Calculated properties

Task: estimate the PBEsol+D3(BJ) result for MgZn3Sn2SO7 in Cm (closely spaced dopants) (remark: doubtful: it includes the strain energy of another functional's geometry).
Answer: pair interaction energy E_int (negative values indicate attraction) 0.086 eV

Task: estimate the HSE03 result for Sn3InGe11C3 in P1 (middle pair) (remark: doubtful: it includes the strain energy of another functional's geometry).
Answer: pair interaction energy E_int (negative values indicate attraction) -1.010 eV